DFT results

Pu2ZnCuO8 (space group Cmmm, no. 65) | r2SCAN meta-GGA | effective density of states at the valence band edge at 300 K 2.4e+20 cm⁻³ | energy separation to the next valence band of the same spin 0.04 eV | splitting between the highest spin-up and highest spin-down valence states 0.41 eV
Cr3SCl7 (space group P3m1, no. 156) | r2SCAN+U+rVV10 | effective density of states at the valence band edge at 300 K 2.9e+20 cm⁻³ | energy separation to the next valence band of the same spin 0.22 eV | splitting between the highest spin-up and highest spin-down valence states 0.46 eV
PuAgNaBr6 (space group P-31c, no. 163) | r2SCAN+rVV10 | effective density of states at the valence band edge at 300 K 1.8e+20 cm⁻³ | energy separation to the next valence band of the same spin 0.00 eV | splitting between the highest spin-up and highest spin-down valence states 0.10 eV
PaMn2AgO6 (space group R3, no. 146) | r2SCAN+U | effective density of states at the valence band edge at 300 K 5.5e+19 cm⁻³ | energy separation to the next valence band of the same spin 0.16 eV | splitting between the highest spin-up and highest spin-down valence states 0.46 eV
NpK2SbO6 (space group Fm-3m, no. 225) | r2SCAN meta-GGA | effective density of states at the valence band edge at 300 K 5.1e+19 cm⁻³ | energy separation to the next valence band of the same spin 0.85 eV | splitting between the highest spin-up and highest spin-down valence states 1.66 eV
Fe(CO3)(SO4) (space group P-1) | r2SCAN+U+rVV10 | effective density of states at the valence band edge at 300 K 1.2e+21 cm⁻³ | energy separation to the next valence band of the same spin 0.00 eV
Cr3Al (space group Fm-3m) | r2SCAN meta-GGA | effective density of states at the valence band edge at 300 K 2.1e+19 cm⁻³ | energy separation to the next valence band of the same spin 0.00 eV | splitting between the highest spin-up and highest spin-down valence states 0.06 eV
PuNpLi2S4 (space group P2/m, no. 10) | r2SCAN meta-GGA | effective density of states at the valence band edge at 300 K 3.6e+19 cm⁻³ | energy separation to the next valence band of the same spin 0.37 eV | splitting between the highest spin-up and highest spin-down valence states 2.22 eV
Al2MnLi3O6 (space group P-1, no. 2) | r2SCAN+U | effective density of states at the valence band edge at 300 K 4.2e+20 cm⁻³ | energy separation to the next valence band of the same spin 0.01 eV | splitting between the highest spin-up and highest spin-down valence states 0.61 eV
Hg3VSe2F6 (space group C2/m) | r2SCAN+U+rVV10 | effective density of states at the valence band edge at 300 K 1.4e+21 cm⁻³ | energy separation to the next valence band of the same spin 1.42 eV | splitting between the highest spin-up and highest spin-down valence states 1.50 eV
PaCr2NiO8 (space group I-4m2, no. 119) | r2SCAN+U | effective density of states at the valence band edge at 300 K 8.9e+19 cm⁻³ | energy separation to the next valence band of the same spin 0.27 eV | splitting between the highest spin-up and highest spin-down valence states 2.06 eV
NpLaCs2Se4 (space group P-3m1, no. 164) | r2SCAN+rVV10 | effective density of states at the valence band edge at 300 K 3.5e+19 cm⁻³ | energy separation to the next valence band of the same spin 0.00 eV | splitting between the highest spin-up and highest spin-down valence states 1.89 eV
TaVFe2Sb2 (space group Pm) | r2SCAN meta-GGA | effective density of states at the valence band edge at 300 K 3.4e+19 cm⁻³ | energy separation to the next valence band of the same spin 0.01 eV | splitting between the highest spin-up and highest spin-down valence states 0.37 eV
Ti6BaO12 (space group C2/m, no. 12) | r2SCAN+U | effective density of states at the valence band edge at 300 K 5.8e+20 cm⁻³ | energy separation to the next valence band of the same spin 0.00 eV | splitting between the highest spin-up and highest spin-down valence states 2.88 eV
OsLa7Br12 (space group R-3, no. 148) | r2SCAN+rVV10 | effective density of states at the valence band edge at 300 K 1.8e+20 cm⁻³ | energy separation to the next valence band of the same spin 0.03 eV | splitting between the highest spin-up and highest spin-down valence states 0.01 eV
TcNpCaO6 (space group P-31c, no. 163) | r2SCAN meta-GGA | effective density of states at the valence band edge at 300 K 9.2e+19 cm⁻³ | energy separation to the next valence band of the same spin 0.00 eV | splitting between the highest spin-up and highest spin-down valence states 1.63 eV
Np3Li2NaSe6 (space group C2/m, no. 12) | r2SCAN meta-GGA | effective density of states at the valence band edge at 300 K 8.5e+19 cm⁻³ | energy separation to the next valence band of the same spin 0.04 eV | splitting between the highest spin-up and highest spin-down valence states 0.15 eV
InEuI3 (space group Cmcm, no. 63) | r2SCAN+rVV10 | effective density of states at the valence band edge at 300 K 2.6e+21 cm⁻³ | energy separation to the next valence band of the same spin 0.00 eV | splitting between the highest spin-up and highest spin-down valence states 1.94 eV
BaCu2Ge3O9·H2O (space group Cmcm, no. 63) | r2SCAN meta-GGA | effective density of states at the valence band edge at 300 K 3.9e+20 cm⁻³ | energy separation to the next valence band of the same spin 0.00 eV | splitting between the highest spin-up and highest spin-down valence states 0.39 eV
CsMnInCl6 (space group P312) | r2SCAN+U+rVV10 | effective density of states at the valence band edge at 300 K 6.8e+20 cm⁻³ | energy separation to the next valence band of the same spin 0.00 eV | splitting between the highest spin-up and highest spin-down valence states 1.08 eV
EuRbCs2Cl6 (space group R-3m, no. 166) | r2SCAN+rVV10 | effective density of states at the valence band edge at 300 K 2.3e+20 cm⁻³ | energy separation to the next valence band of the same spin 0.00 eV | splitting between the highest spin-up and highest spin-down valence states 0.34 eV
CdCeBr6 (space group C2/m, no. 12) | r2SCAN+rVV10 | effective density of states at the valence band edge at 300 K 2.1e+20 cm⁻³ | valence-band separation Ev1 − Ev2 0.04 eV
MoYbSr2O6 (space group P2_1/c, no. 14) | r2SCAN+U | effective density of states at the valence band edge at 300 K 1.7e+20 cm⁻³ | energy separation to the next valence band of the same spin 0.00 eV | splitting between the highest spin-up and highest spin-down valence states 1.38 eV
PdCoRb2Cl6 (space group R-3m, no. 166) | r2SCAN+U | effective density of states at the valence band edge at 300 K 2.5e+20 cm⁻³ | energy separation to the next valence band of the same spin 0.00 eV | splitting between the highest spin-up and highest spin-down valence states 0.43 eV